First-principles data

K2NiF4-type SrLaCoO4 (space group I4mm, tetragonal), 300 K by r2SCAN+U → median mean free path of heat-carrying phonons 44 nm, median velocity of the phonons responsible for heat conduction 3.4 km s⁻¹, median phonon lifetime (heat-carrying modes) 9.8 ps